We ran DFT (PBEsol) on CoGeF4 (C2/c) (at 3 GPa) (remark: doubtful) and found that its directional harmonic mean hole mass ⟨1/mh*⟩⁻¹ is 3.649 m_e.

When In3Se (R-3m, #166) is calculated with DFT (PBEsol), the mean atomic volume is 25.9 A^3/atom.

We ran HSE06 hybrid DFT on ordered CdS0.25Se0.5Te0.25 (R3m, #160) and found that its DOS within ~0.2 eV of EF is 0.102 states/eV per atom.

We ran DFT (PBEsol) on AgAlO2 (P63/mmc) (remark: doubtful: two programs disagree under PBEsol) and found that its directional harmonic mean hole mass ⟨1/mh*⟩⁻¹ is 3.213 m_e.

When scandia (Pbca, #61) (+3.6% biaxial strain in the (100) plane) is calculated with HSE06 hybrid DFT, the computed band gap is 5.61 eV. In the lab, unstrained Sc2O3 (cubic, Ia-3) shows a band gap of 6.0 eV.

We ran HSE06 hybrid DFT on EuAuBi (P6_3/mmc, #194) (on the lattice of EuCuBi) and found that its DOS within ~0.2 eV of EF is 0.065 states/eV per atom, its spin polarisation near the Fermi level is 77.03 % and its highest spin moment of any atom is 6.715 μ_B.

When MgCdZn4Te6 (P3m1, #156) is calculated with r2SCAN meta-GGA, the bulk modulus is 45 GPa.

When Rh2Pd3Pt3 (C222, #21) is calculated with HSE06 hybrid DFT, the DOS within ~0.2 eV of EF is 1.078 states/eV per atom.

We ran PET-OMAD-S (machine-learned potential) on Mg6LaSc (P4/mmm, #123) and found that its E_f is -0.03 eV/atom.

We ran PET-OMat-S+D3(BJ) (machine-learned potential) on KTlCdSnS4 (I222, #23) and found that its E_f is -0.77 eV/atom.

When In3GaN3Sb (P3m1, #156) is calculated with SCAN+rVV10, the mean atomic volume is 18.4 A^3/atom.

We ran r2SCAN meta-GGA on La2AgAs2O (C2/m) (+1.6% uniaxial strain along [001], other dimensions held) and found that its computed band gap is 0.34 eV.

We ran HSE06+D3 on C18H12P4 (P-1, #2) and found that its computed minimum direct band gap is 1.498 eV.

We ran DFT (PBEsol) on TaRuCo2 (I4/mmm, #139) (+1.6% biaxial strain in the (001) plane) and found that its computed band gap is 0.00 eV.

We ran DFT (PBEsol) on Sr2Ca2Sb2Se (I4/mmm, #139) and found that its directional harmonic mean hole mass ⟨1/mh*⟩⁻¹ is 0.289 m_e.

We ran MS1 on CrPt6Sn (P4/mmm, #123) (on the lattice of CrRh6Sn) and found that its magnetic moment is 0.36 μ_B/atom.

When C7H7Cl2CuN7 (P-1, #2) (at 3 GPa) is calculated with DD-r²SCANH, the computed band gap is 3.87 eV.

We ran r2SCAN meta-GGA on Ca3Ga4Si2 (C2/m, #12) (+2% uniaxial strain along [100], other dimensions held) and found that its average nearest-neighbour interatomic distance is 2.665 Å, its minimum first-shell distance around Ga is 2.399 Å and its distance from Ga to its farthest first-shell neighbor is 2.429 Å.

When MgZn5S6 (C222, #21) (-1% uniaxial strain along [001]) is calculated with r2SCAN meta-GGA, the distance from Mg to its farthest first-shell neighbor is 2.419 Å and the avg. transverse strain εT is 0.390 %.

When FeNi2Co9N3 (P-3m1, #164) is calculated with revTPSS, the magnetic moment is 1.19 μ_B/atom.

When CCl3F3Si (C2/m, #12) is calculated with r²SCAN0, the computed band gap is 8.99 eV.

We ran r2SCAN meta-GGA on Cs2SrF4 (I4/mmm, #139) (remark: doubtful) and found that its directional harmonic mean hole mass ⟨1/mh*⟩⁻¹ is 4.807 m_e.

When LiBrF6 (R-3m, #166) is calculated with TASK (remark: doubtful), the average electron effective mass is 3.55 m_e.

When PdInSn4 (P4/mmm, #123) is calculated with DFT (PBEsol), the mean atomic volume is 25.8 A^3/atom.

When Ba3NiO4 (R-3c, #167) is calculated with TASK, the highest spin moment of any atom is 1.432 μ_B.

We ran HSE06 hybrid DFT on LaAgF4 (P4/mmm, #123) and found that its mean atomic volume is 16.3 A^3/atom.

We ran PBEsol+DMFT on ordered Ta0.5Nb0.5As (Imm2, #44) (-2.4% biaxial strain in the (001) plane) and found that its largest paramagnetic-state d-shell local moment at long times is 0.020 μ_B, its largest instantaneous d-shell moment m_inst is 1.724 μ_B and its quasiparticle mass renormalisation is 1.049.

We ran HISS on Nb3AlN2 (P6_3/mmc, #194) and found that its DOS within ~0.4 eV of EF is 0.460 states/eV per atom.

We ran r2SCAN meta-GGA on NaLi2Rh3Se6 (R-3, #148) and found that its directional harmonic mean hole mass ⟨1/mh*⟩⁻¹ is 1.442 m_e.

When HfPtS3Te (P3m1, #156) (+4.5% uniaxial strain along [0001]) is calculated with DFT-LDA, the optical transition energy (median) is 2.573 eV, the strain energy is 2.672 meV atom⁻¹ and the σ (uniaxial, tension positive) is 0.986 GPa.

When SnGa4S7 (Pc) is calculated with PBE0, the computed band gap is 3.99 eV. Experimentally, it has a band gap of 3.1 eV (monoclinic).

When Ca3PtPd8 (R-3m, #166) is calculated with AM05 (remark: doubtful: it includes the strain energy of another functional's geometry), the E_f is -0.54 eV/atom.